## amorphous Ge41Si27Te32
r2SCAN+rVV10 results
remark: a learned potential made the glass
ρ: 4.782 g cm⁻³
tensile modulus: 49.1 GPa
mean coordination number (MCN): 3.35
bond length averaged over all bonds: 2.524 Å
formation energy E_f: 0.111 eV atom⁻¹

## amorphous Co39Fe29Nb19Y13
r²SCAN results
remark: a learned potential made the glass
ρ: 7.613 g cm⁻³
mean coordination number (MCN): 12.3
bond length averaged over all bonds: 2.765 Å
formation energy E_f: 0.0991 eV atom⁻¹

## amorphous Al20B24Co41Fe15
r²SCAN results
remark: a learned potential made the glass
ρ: 6.616 g cm⁻³
mean coordination number (MCN): 12.1
bond length averaged over all bonds: 2.435 Å
formation energy E_f: -0.123 eV atom⁻¹

## amorphous Hf0.52Si0.28La0.14Ti0.06O1.93
r2SCAN+rVV10 results
remark: a learned potential made the glass
ρ: 6.748 g cm⁻³
tensile modulus: 116 GPa
average coordination number of the cations: 5.79
bond length averaged over all bonds: 2.076 Å
formation energy E_f: -3.49 eV atom⁻¹